DFT results

Within r²SCAN+rVV10, C7H2NBr2Cl (P21/m) is found to have a rms displacement at 298 K (C, a) of 0.157 Å, a rms displacement at 298 K (C, b) of 0.154 Å, a rms displacement at 298 K (C, c) of 0.160 Å, a rms displacement at 298 K (H, a) of 0.226 Å, a rms displacement at 298 K (H, b) of 0.180 Å and a rms displacement at 298 K (H, c) of 0.234 Å.
Within r2SCAN, TaNiGa (F-43m) is found to have an elastic constant (C11) of 306 GPa, an elastic constant (C12) of 121 GPa and an elastic constant (C44) of 108 GPa.
Holes in K3BAs2 (C2/c) was studied in r²SCAN + SOC, where its Seebeck coefficient at 600 K (doping 1e+18 per cm³) equals 641 μV/K, its Seebeck coefficient at 600 K (doping 1e+19 per cm³) equals 443 μV/K, its Seebeck coefficient at 600 K (doping 1e+20 per cm³) equals 255 μV/K and its Seebeck coefficient at 600 K (doping 1e+21 per cm³) equals 112 μV/K.
CuIn3Sb2Te2 (P-4m2) (at 600 K) was studied in r²SCAN+rVV10, where its median free path (heat carriers) equals 54 nm, its median speed (heat carriers) equals 1.8 km/s and its median lifetime (heat carriers) equals 30 ps.
ScAlO3 perovskite (Pnma) was studied in r2SCAN, where its band gap's slope at 300 K (by vibrations at a fixed lattice) equals -0.53 meV/K, its band gap's zero point shift (by vibrations at a fixed lattice) equals -657 meV and its band gap's shift at 300 K (by vibrations at a fixed lattice) equals -730 meV.
Valence-band holes in orthorhombic Sr2Si5N8 (Pmn2_1) was studied in r²SCAN + SOC, where its Seebeck coefficient at 300 K (doping 1e+18 per cm³) equals 628 μV/K, its Seebeck coefficient at 300 K (doping 1e+19 per cm³) equals 430 μV/K, its Seebeck coefficient at 300 K (doping 1e+20 per cm³) equals 237 μV/K and its Seebeck coefficient at 300 K (doping 1e+21 per cm³) equals 82 μV/K.
BiCuS (P1) was studied in r2SCAN, where its mean phonon frequency equals 140 cm-1, its Debye temperature of the mean phonon frequency equals 269 K, its widest phonon gap equals 19 cm-1, its zero point energy equals 26.1 meV/atom and its isochoric specific heat at 298 K equals 0.233 J/(g K).
tetragonal Zn3P2S8 (P-4n2) was studied in r2SCAN, where its largest longitudinal e equals 0.00 C/m², its largest longitudinal d equals 0.0 pC/N, its largest shear d equals 0.1 pC/N, its size of hydrostatic d equals 0.0 pC/N, its largest longitudinal g equals 0.5 mV m/N and its largest thickness coupling k2 equals 0.0 %.
Electron carriers in rhombohedral HgInPSe (R3m) was studied in r²SCAN + SOC (remark: The undoped crystal's own electrons and holes change the coefficient by 10 μV/K or more up to 10¹⁸ per cm³ at 600 K and up to 10¹⁸ at 900 K, and the second set's often at heavier doping and lower temperature too. Those values hang on the gap, and on giving electrons and holes the same relaxation time. r2SCAN usually makes a gap too narrow. HSE06 gives these bands a gap of 0.55 eV), where its highest power factor over relaxation time (with a coefficient of at least 100 microvolt per K, 600 K) equals 2.0 ×10¹⁰ W/(m K² s) and its highest power factor over relaxation time (with a coefficient of at least 100 microvolt per K, 900 K) equals 3.8 ×10¹⁰ W/(m K² s).
Within r2SCAN, monoclinic YSc5N6 (C2/m) (for T = 300 K) is found to have a lattice thermal conductivity (a) of 14 W/(m K), a lattice thermal conductivity (b) of 14 W/(m K) and a lattice thermal conductivity (c) of 15 W/(m K).
tetragonal Zr2Pt2InSb (I-42d) was studied in r2SCAN, where its rms displacement along one axis at 0 K (Zr) equals 0.034 Å, its rms displacement along one axis at 0 K (Pt) equals 0.029 Å, its rms displacement along one axis at 0 K (In) equals 0.034 Å and its rms displacement along one axis at 0 K (Sb) equals 0.033 Å.
Within r2SCAN, green phase BaDy2CuO5 (for T = 300 K) is found to have a lattice thermal conductivity within one 100 nm grain (a) of 2.8 W/(m K), a lattice thermal conductivity within one 100 nm grain (b) of 3.3 W/(m K) and a lattice thermal conductivity within one 100 nm grain (c) of 2.4 W/(m K).